Computed values

formula, space group, system, functional, remark, result
CaF2, Fm-3m, "La on Ca's site next to Na on Ca's site, charge 0, atom: F with 1 La at 2.34 Å, 2 Ca at 2.35 Å and 1 Na at 2.51 Å, 2.3 Å from the defect", r2SCAN ΔSCF, "such values missed their lab check, which had only other elements", "F 1s core-level shift relative to the perfect crystal 0.18 eV; initial-state component of the fluorine 1s XPS chemical shift, referenced to the defect-free host 0.33 eV; final-state contribution to the F 1s core-level shift relative to the perfect crystal -0.15 eV"
"hydroxylated anatase TiO2(001), with 4.7 terminal OH per nm²", -, "F atom (bonded to Si; one of 2 alike) of intact adsorbed SiF4, coverage 0.78 per nm²", r2SCAN ΔSCF on r2SCAN+rVV10 geometries, not checked against measurements; the real surface's full reconstruction is left out, "F 1s core-level shift (CLS) from the line of F bound to Si in gas-phase SiF4 -2.45 eV; initial-state contribution to the F 1s core-level shift relative to F bonded to Si in gas-phase SiF4 -0.97 eV; F 1s BE shift due to final-state effects, referenced to F bound to Si in SiF4 vapor -1.48 eV"
amorphous HfO2 with 6.7 F per nm², -, "F atom (bonded to Mo; one of 3 alike) of intact adsorbed MoF6, coverage 0.84 per nm²", r2SCAN ΔSCF on r2SCAN+rVV10 geometries, "not checked against measurements; one small patch, and a learned potential made the glass; the surface is metastable, as it has a lower form; a bond of the surface opens; less sure, as electrons probably drifted into a level that the hole pulls down", "F 1s core-level shift (CLS) from the line of F bound to Mo in gas-phase MoF6 -2.51 eV; F 1s BE shift due to final-state effects, referenced to F bound to Mo in MoF6 vapor -1.41 eV"
C-type (bixbyite) In2O3(111) without adsorbates, -, "F atom (in F5W; bonded to W, and to In of the surface; one of 2 alike) of reacted WF6 (split into F5W (on In and O) and F (on In)), adsorbed at a surface density of 0.56 × 10¹⁴ per cm²", PBEsol ΔSCF on r2SCAN+rVV10 geometries, not checked against measurements; other products may be lower, F 1s core-level shift (CLS) from the line of F bound to W in gas-phase WF6 -2.22 eV
Cu(111) (clean surface), -, "F atom (bonded to Ga) of intact adsorbed GaF3, adsorbed at a surface density of 1.14 × 10¹⁴ per cm²", PBEsol ΔSCF on r2SCAN+rVV10 geometries, not checked against measurements, "BE(F 1s) + Φ(adsorbate-free surface) − BE(F 1s, F bonded to Ga in GaF3 gas) -4.71 eV"
sapphire (Al2O3), -, "Hf_Al-F_O complex, charge -2, atom: F with 2 Al at 1.82 to 1.93 Å, 5 O at 2.16 to 2.36 Å and 1 Hf at 2.18 Å, part of the defect", PBEsol ΔSCF on r2SCAN geometries, "such values missed their lab check, which had only other elements", F 1s core-level binding energy shift relative to substitutional F on the O site in charge state +1 -4.09 eV
bare (110) face of InP, -, "F atom (bonded to In of the surface; one of 2 alike) of reacted SF6 (split into F3S (with no bond to the surface), 2 × F (on In) and F (on P)), adsorbed at a surface density of 0.68 × 10¹⁴ per cm²", r2SCAN ΔSCF on r2SCAN+rVV10 geometries, not checked against measurements; other products may be lower, "F 1s core-level shift (CLS) from the line of F bound to S in gas-phase SF6 -5.91 eV; initial-state contribution to the F 1s core-level shift relative to F bonded to S in gas-phase SF6 -2.76 eV; F 1s BE shift due to final-state effects, referenced to F bound to S in SF6 vapor -3.15 eV"
"hydroxylated wurtzite ZnO(0001), with 5.6 bridging OH per nm²", -, "F atom (in ClF2; bonded to Cl; accepting an H bond from O) of reacted ClF3 (split into ClF2 (on O and Zn) and F (on Zn)), coverage 0.92 per nm²", HSE06 ΔSCF on r2SCAN+rVV10 geometries, "not checked against measurements; the slab has an unscreened polarization field; other products may be lower; less sure, as electrons probably drifted into a level that the hole pulls down", "F 1s CLS relative to gas-phase ClF3 (F bonded to Cl, averaged over 3 atoms) -5.04 eV"